Computed values

Calculations on monoclinic gadolinium tungstate with DFT (r2SCAN) yield a d_NN(W–O) of 1.75 Å and a d_NN(Gd–O) of 2.33 Å.

With DFT (r2SCAN), we obtain for intermetallic Rh3IrZn2 [P4/mmm] a d_NN(Rh–Zn) of 2.59 Å and a d_NN(Rh–Ir) of 2.68 Å.

With r2SCAN+rVV10, we obtain for cesium scandium neptunium selenide (Cs3ScNp2Se6) [C2/m] a d_NN(Sc–Se) of 2.77 Å, a d_NN(Np–Se) of 2.94 Å and a d_NN(Cs–Se) of 3.54 Å.

With r2SCAN+rVV10, we obtain for cerium yttrium iodide (CeY2I6) [C2/m] a d_NN(Y–I) of 3.02 Å and a d_NN(Ce–I) of 3.24 Å.